DFT results

Task: estimate the PBEsol+D3(BJ) result for CaBi2S4 (Cmcm).
Answer: theoretical E_g 1.01 eV

Q: What does PBEsol give for dibarium nitride (Ba2N) (P4/nmm) (in the Ba2O lattice)?
A: The lowest optical-branch frequency at the BZ center (negative for an imaginary mode) is 24.25 cm⁻¹.

Experimentally, unstrained Co2MnSi (Heusler, Fm-3m) has an ordered moment of 3.57 μB (for Mn).
Q: What does LAK give for Heusler Co2MnSi (Fm-3m) ((001) plane strained biaxially by -1%)?
A: The near-Fermi-level density of states (DOS, window half-width ≈ 0.2 eV) is 0.264 states/eV per atom, the ⟨v_F⟩ is 6.071 10⁵ m/s, the spin polarization around the Fermi energy is 91.72 % and the maximum local spin moment is 3.195 μB.

Task: estimate the PBEsol result for Ni5Ag (Cmmm) (on the lattice of Ni5In).
Answer: lowest optical-branch frequency at the BZ center (negative for an imaginary mode) 129.3 cm⁻¹